According to CCSD(T)//ωB97X-D3(BJ), the gas-phase ion-pair formation e⁻ + TiCpBr → TiBr⁺ + Cp⁻ + e⁻ (remark: not checked against measurements) has a reaction threshold energy from thermochemistry at 0 K of 10.09 eV.
According to PBEsol on r2SCAN geometries, W-site Co at the energy barrier top for 1/2[1-11] shear on (110) in W (Im-3m) (remark: not checked against measurements) has a segregation energy at the site closest to the fault plane (negative = bound) of -0.753 eV.